Simulation summary

G0W0@ωB97X-D3(BJ)//ωB97X-D3(BJ) predicts that gaseous Me2SO (name: dimethyl sulfoxide) (remark: not checked against measurements) has a binding energy of occupied level 10, counted from the highest, with levels of like energy grouped of 23.5 eV, a binding energy of occupied level 11, counted from the highest, with levels of like energy grouped of 25.2 eV and a binding energy of occupied level 12, counted from the highest, with levels of like energy grouped of 31.0 eV.